Computed values

Within r²SCAN+U+rVV10, orthorhombic copper germanate is found to have a rigidity modulus of 35 GPa and a Young's modulus E of 89 GPa.
BeAlON (P63mc) was studied in r2SCAN meta-GGA, where its rigidity modulus equals 191 GPa and its Young's modulus E equals 454 GPa.
Within r2SCAN meta-GGA, magnesium beryllium phosphide (MgBe₂P₂) (P4̄m2, no. 115) is found to have a rigidity modulus of 38.1 GPa and a Young's modulus E of 98.6 GPa.
copper molybdenum oxide (Cu₂MoO₅) (I4₁/a, no. 88) was studied in r2SCAN meta-GGA, where its rigidity modulus equals 36 GPa and its Young's modulus E equals 96 GPa.
Co4Si7 (R-3m) was studied in r2SCAN meta-GGA, where its rigidity modulus equals 99 GPa and its Young's modulus E equals 257 GPa.
Within r2SCAN meta-GGA, Mn4CN (P-6m2) is found to have a rigidity modulus of 84 GPa and a Young's modulus E of 198 GPa.
Within r²SCAN+rVV10, pure-silica chabazite (SiO2) (R-3m) is found to have a rigidity modulus of 13 GPa and a Young's modulus E of 37 GPa. When SiO2 (amorphous) is measured, the Young's modulus is 70 GPa (bulk). When SiO2 (quartz, P3121) is measured, the shear modulus is 29.47 GPa (single crystal, effective shear modulus of the quartz crystal microbalance plate, not an isotropic average).
Within r2SCAN meta-GGA, LiBe₄BN₄ (Pmmn, no. 59) is found to have a rigidity modulus of 170 GPa and a Young's modulus E of 404 GPa.
vanadium mononitride (P6₃/mmc, no. 194) was studied in r2SCAN meta-GGA, where its rigidity modulus equals 230.8 GPa and its Young's modulus E equals 567 GPa. As measured, VN (Fm-3m) has a shear modulus of 159 GPa (isotropic average). As measured, VN (NaCl type, Fm-3m) has a Young's modulus of 357 GPa.
Within r2SCAN meta-GGA, PbGe₂O₆ (P321, no. 150) is found to have a rigidity modulus of 98 GPa and a Young's modulus E of 253 GPa.
lithium calcium nickel nitride (LiCa₆Ni₅N₆) (Pmmm, no. 47) was studied in r2SCAN meta-GGA, where its rigidity modulus equals 53 GPa and its Young's modulus E equals 135 GPa.
ReTe₂Cl₁₂ (P1̄, no. 2) was studied in r²SCAN+rVV10, where its rigidity modulus equals 7 GPa and its Young's modulus E equals 17 GPa.
magnesium scandium molybdenum oxide (MgSc₂MoO₆) (R3, no. 146) was studied in r2SCAN meta-GGA, where its rigidity modulus equals 82 GPa and its Young's modulus E equals 214 GPa.
Mn2WN3 (Cm) was studied in r2SCAN meta-GGA, where its rigidity modulus equals 50 GPa and its Young's modulus E equals 134 GPa.
nickel manganese titanium oxide (NiMnTi₂O₆) (R3, no. 146) was studied in r²SCAN+U, where its rigidity modulus equals 81 GPa and its Young's modulus E equals 212 GPa.
Within r2SCAN meta-GGA, manganese iridium germanide (Mn₃Ir₄Ge) (R3̄m, no. 166) is found to have a rigidity modulus of 115 GPa and a Young's modulus E of 293 GPa.